Task: estimate the r2SCAN+rVV10 result for a neutral Se-site vacancy (V<sub>Se</sub>) in CdIn<sub>2</sub>Se<sub>4</sub> in I-42m (Se-rich).
Answer: E<sub>f</sub> 2.4 eV

Task: estimate the r2SCAN+rVV10 result for a neutral Se-site vacancy (V<sub>Se</sub>) in Mg<sub>2</sub>Cd<sub>3</sub>Se<sub>5</sub> in I-4m2 (Se-rich).
Answer: E<sub>f</sub> 3.0 eV

Q: What does r2SCAN give for a neutral Ta-site vacancy (V<sub>Ta</sub>) in Mn<sub>2</sub>TaSe<sub>6</sub> in P-31m (Ta-rich)?
A: The E<sub>f</sub> is 4.6 eV.

Task: estimate the r2SCAN result for a neutral N vacancy in Al2Hf5N3 in R-3m (N-rich).
Answer: E<sub>f</sub> 4.0 eV

Task: estimate the PBEsol result for a neutral O-site vacancy (V<sub>O</sub>) in MgIrO<sub>4</sub> in P2/c (O-rich).
Answer: E<sub>f</sub> 2.5 eV

Q: What does r2SCAN+rVV10 give for a neutral Hg-site vacancy (V<sub>Hg</sub>) in Hg<sub>4</sub>TeSe<sub>3</sub> in Pmn2<sub>1</sub> (Hg-rich)?
A: The E<sub>f</sub> is 1.4 eV.

Task: estimate the r2SCAN result for a neutral O-site vacancy (V<sub>O</sub>) in Sc<sub>2</sub>Zr<sub>8</sub>O<sub>19</sub> in P-4m2 (O-rich).
Answer: E<sub>f</sub> 3.8 eV

Task: estimate the r2SCAN+rVV10 result for a neutral Al-site vacancy (V<sub>Al</sub>) in AlSb (Al-rich).
Answer: E<sub>f</sub> 3.2 eV

Task: estimate the r2SCAN+rVV10 result for a neutral Ag vacancy in Ag2HgGeTeSe3 in P1 (Ag-rich).
Answer: E<sub>f</sub> 0.5 eV

Task: estimate the r2SCAN+rVV10 result for a neutral Te vacancy in ScSbTe3 in R3m (Te-rich).
Answer: E<sub>f</sub> 1.9 eV

Q: What does r2SCAN give for a neutral Sc-site vacancy (V<sub>Sc</sub>) in Sc<sub>4</sub>AgCd<sub>3</sub> in P4/mmm (Sc-rich)?
A: The E<sub>f</sub> is 1.5 eV.